Calculations on near-interface V_O, amorphous HfO2 on 1L WS2 (4.2 Å from interface 1 in a-HfO2, coordinated by 3 Hf) with HSE06+D3(BJ) (remark: one site in one model; this method missed its lab check) yield a 177Hf isotropic hyperfine interaction at the main spin-bearing atom, charge state +1 of 185.1 MHz.